Computed values

Calculations on CdZn₅Se₄Te₂ (No. 157) with r2SCANh yield a calculated smallest direct gap of 1.936 eV.

With RS-DDH, we obtain for K2PdS2 (Cmc21) a calculated smallest direct gap of 3.012 eV.

Calculations on Ge6Se5Te (C2/m) with mBJ yield a calculated smallest direct gap of 0.266 eV.

With GW (G0W0@r2SCAN), we obtain for B3Sb2As (P3m1) a calculated smallest direct gap of 1.801 eV.

Calculations on Rb3NbO8 (I-42m) (on the lattice of K3NbO8) with GW (G0W0@PBEsol) yield a calculated smallest direct gap of 5.887 eV.

With TPSSh, we obtain for BaCaTe₂ (No. 123) a calculated smallest direct gap of 2.186 eV.

With HSE06 hybrid DFT, we obtain for K₂ZrTiO₆ (No. 8) (under uniaxial strain of +0.8% in the [100] direction) a calculated smallest direct gap of 4.067 eV, an energy relative to the unstrained cell of 0.284 meV/atom and a uniaxial stress, positive in tension of 0.863 GPa.

With r2SCAN meta-GGA, we obtain for Y₆WO₁₂ (No. 148) (8 GPa) a calculated smallest direct gap of 3.441 eV.

With DFT-LDA, we obtain for stannite-type CZTS (ε = +2.25% along [110], all other strain components zero) (remark: doubtful: the gap is so narrow that the bands may be crossed or inverted) a calculated smallest direct gap of 0.034 eV.

Calculations on Cs₂AuBi (No. 63) ((001) plane strained biaxially by -1.5%) with WC yield a calculated smallest direct gap of 0.760 eV.

Calculations on Ba₂SrI₆ (No. 189) (under uniaxial strain of +0.8% in the [11-20] direction) with AK13 yield a calculated smallest direct gap of 4.644 eV.

Calculations on GaAlN2 (Cm) (-2.4% biaxial strain in the (001) plane) with DFT-LDA yield a calculated smallest direct gap of 3.252 eV.

With HSE06+D3, we obtain for C4H3FeO4P (Cc) a calculated smallest direct gap of 4.865 eV.

Calculations on Pb2ZrTiO6 (P4mm) with r2SCAN meta-GGA yield a calculated smallest direct gap of 2.466 eV.

With HSE06 hybrid DFT, we obtain for MgAl2Se2S2 (P-4) a calculated smallest direct gap of 4.127 eV and a hole mass (harmonic mean over directions) of 1.290 m_e.

Calculations on Ba₄SSe₃ (No. 166) with HSE06 hybrid DFT yield a calculated smallest direct gap of 3.123 eV and a hole mass (harmonic mean over directions) of 0.533 m_e.

Calculations on C₄H₆I₂N₂Zn (No. 63) (8 GPa) with HSE06+D3(BJ) yield a calculated smallest direct gap of 4.072 eV.

With GW (G0W0@r2SCAN), we obtain for C₄H₁₀F₄GeS₂ (No. 14) (6 GPa) a calculated smallest direct gap of 7.500 eV.

Calculations on Ga₂Ti₂O₇ (No. 12) with DD-r2SCANH yield a calculated smallest direct gap of 5.726 eV.

Calculations on La3AsOS2 (C2/m) with DFT (PBEsol) yield a calculated smallest direct gap of 0.247 eV.

With CAM-B3LYP, we obtain for B₂PSb (No. 26) a calculated smallest direct gap of 4.174 eV.

As measured, RbI (rocksalt, Fm-3m) has a band gap of 6.0 eV (80 K, direct, Γ15(3/2)-Γ1 interband threshold, optical absorption). Calculations on rubidium iodide (No. 160) with HSE06 hybrid DFT yield a calculated smallest direct gap of 4.659 eV and a hole mass (harmonic mean over directions) of 1.351 m_e.

With DFT (PBEsol), we obtain for Cs₂Hg₂Te₃ (No. 12) (shear strain of +3% between the [100] and [010] directions) a calculated smallest direct gap of 0.251 eV.

With HSE06 hybrid DFT, we obtain for a 2D sheet of Sn₂S₃Se a calculated smallest direct gap of 2.024 eV and a hole mass (harmonic mean over directions) of 0.341 m_e.

With DFT-LDA, we obtain for xenon difluoride (No. 139) (under uniaxial strain of -0.75% in the [001] direction) a calculated smallest direct gap of 2.227 eV.

Calculations on BaMnCO₃F₂ (No. 176) (↑↓↑↓ spin stacking of (0001) planes) with r2SCAN meta-GGA yield a calculated smallest direct gap of 3.471 eV.

Calculations on In₄NP₂As (No. 156) with SCAN0 yield a calculated smallest direct gap of 0.762 eV.

Calculations on elpasolite Cs₂NaYBr₆ (No. 225) with GLLB-SC yield a calculated smallest direct gap of 7.326 eV.

With RS-DDH, we obtain for PbSnS₂ (No. 38) ((001) plane strained biaxially by +1%) a calculated smallest direct gap of 1.127 eV.

With rev-vdW-DF2, we obtain for TlOBr (Pmmn) a calculated smallest direct gap of 0.626 eV.

With optPBE-vdW, we obtain for C₁₈H₁₀F₃NO₆S₄ (No. 2) a calculated smallest direct gap of 0.958 eV.

Calculations on Li2CdSTe (P3m1) with HLE17 yield a calculated smallest direct gap of 1.607 eV.